DFT results

LAK ΔSCF on r2SCAN geometries gives the O atom (of those within 4 Å) whose 1s level changes most at an O vacancy (charge 0) in non-crystalline In–Ga–Zn oxide with [In]:[Ga]:[Zn] = 1:1:2 (remark: not checked against measurements; a learned potential made the glass; some sites may ionize in a larger cell; some sites aren't minima in HSE06; some sites include a lasting rearrangement of the glass) a mean shift in O 1s core-electron binding energy (ΔCEBE) across 21 sites, measured from the oxygen average in the defect-free film of -0.19 eV, an E<sub>b</sub>(O 1s, lowest of 21 sites) − E<sub>b</sub>(O 1s, defect-free film mean) of -1.17 eV, an O 1s chemical shift with respect to the average O 1s binding energy in the defect-free film, highest of 21 sites of 0.78 eV, a 1σ scatter in ΔE<sub>B</sub>(O 1s) over 21 sites of 0.47 eV, an O 1s ⟨ΔE<sub>b</sub>⟩ over the 4 sites with bonds to 1 In, 1 Ga and 2 Zn (zero at the mean O binding energy of the film without defects) of -0.11 eV and an average O 1s BE shift for the 3 sites with 1 In and 3 Zn nearest neighbors (vs. the O mean in the defect-free film) of -0.16 eV. r2SCAN ΔSCF on HSE06 geometries gives an As atom (bonded to 1 As at 2.52 Å, 1 Ga at 2.53 Å and 1 In at 2.63 Å; 1.0 Å into the In0.5Ga0.5As from the interface) in a stack of Al2O3 on As-terminated In0.5Ga0.5As(001) (remark: atoms' shifts narrowly missed their lab check; one small model of the interface; the alloy is an ordered stand-in) an As 3d binding energy shift relative to the average inside the In<sub>0.5</sub>Ga<sub>0.5</sub>As layer of 0.27 eV. r2SCAN+rVV10 predicts that the reaction B2H6(g) → BH3* + BH3(g) (dissociative adsorption) at the two atoms of one dimer (bare Si and bare Si) on hydrogen-covered Si(001)-(2×1) surface, apart from the reaction site, with one antimony atom directly underneath that site (lateral cell area of 2.36 nm²) (remark: the saddle covers only part of the step) has a R(B-Si) in the transition-state geometry, new bond of 2.54 Å, a TS bond length of the B–B bond that is cleaved of 2.05 Å, a R(B-H) in the transition-state geometry, shorter of the two bonds broken of 1.40 Å, a TS bond length of the longer of the two B–H bonds that are cleaved of 2.28 Å and a lower bound on the imaginary frequency of the transition state of 235 cm-1. rev-vdW-DF2 predicts that an ordered monolayer of the thiol C6H5F9S (R-SH → RS* + H*, R = 1H,1H,2H,2H-perfluorohexyl, H* on a surface anion) on bare (111) surface of Cu<sub>2</sub>O (coverage 3.23 molecules nm⁻², 1 per surface cell) (remark: a non-stoichiometric surface may be more stable; includes a rearrangement of the surface) has a n(gauche) for the tail bonds of 0 per cell, an average number of bonds formed with the substrate of 2 per molecule and a mean S_ads–Cu_surf bond length of 2.19 Å. r2SCAN+rVV10//rev-vdW-DF2 predicts that TiBr<sub>4</sub>* on N/Ti-terminated TiN(100) (remark: the same calculation in rev-vdW-DF2 missed its lab check on binding energies) has a harmonic free energy of adsorption at 10 Pa and 200 °C of -2.91 eV, a harmonic free energy of adsorption at 10 Pa and 300 °C of -2.63 eV and a harmonic free energy of adsorption at 10 Pa and 400 °C of -2.34 eV. DFT-PBEsol gives W solute substituting for Cu at the edge dislocation with Burgers vector 1/2⟨110⟩ in cubic Cu (space group Fm-3m) (b = 1/2⟨110⟩, line direction ⟨112⟩, slip plane (111), defect spacing of 8.7 Å along the line) a nearest-neighbor distance of W at the dislocation core of 2.54 Å, a Löwdin charge on W at the dislocation core of -0.57 e, a distance of the lowest-energy site from the dislocation core centre of 5.1 Å and an excess Voronoi volume of its most stable site in the clean dislocation core of 3.7 %. optB88-vdW//rev-vdW-DF2 gives the formation of Al(N(CH<sub>3</sub>)<sub>2</sub>)* and Cl* from Al(N(CH<sub>3</sub>)<sub>2</sub>)Cl* on the NiAl(110) surface terminated by aluminum and nickel (remark: the same calculation in rev-vdW-DF2 missed its lab check) an E<sub>a</sub> from the adsorbed reactant of 1.04 eV. LC-ωPBE-D3(BJ)/SMD//B3LYP-D4 with no outer waters and a literature proton hydration energy predicts that the acid ionization [NbO(OH)₃(H₂O)₂](aq) ⇌ H⁺(aq) + [NbO(OH)₄(H₂O)]⁻(aq) (remark: the same calculation in ωB97M-V/SMD missed its lab check; the method's mean absolute error on like measurements is 4.1 log units) has an acid dissociation constant (pKa) at 25 °C of 8.7.